- HfO2 on In-terminated InAs(001), In atom (bonded to 2 O at 2.02 to 2.17 Å and 2 As at 2.65 to 2.69 Å; 0.5 Å into the InAs from the interface) in a stack: PBEsol ΔSCF on HSE06 geometries (remark: atoms' shifts narrowly missed their lab check; one small model of the interface) In 3d chemical shift from the average binding energy in the bulk-like region of the InAs 0.03 eV, initial-state (IS) term of the In 3d core-level shift (CLS) with the mean line inside the InAs set to zero -0.29 eV, electronic relaxation contribution to the In 3d BE shift from the average over interior indium atoms of the InAs 0.32 eV
- anatase cell of 16 TiO$_2$ units with 1 Y and 1 Ta occupying Ti positions, most stable of the configurations tested, unstressed P1 structure, axes as in ideal anatase with a ≤ b, single-domain constant-strain values at 0 K: GGA-PBEsol (remark: the same calculation in r2SCAN+rVV10 missed its lab check; the cell is polar, so this may be a frozen ferroelectric's response) mean static dielectric constant ε$_0$ 50.6, static ε$_r$ (E ∥ a) 59.1, static dielectric constant along b 63.9, static permittivity ε$_c$ 28.7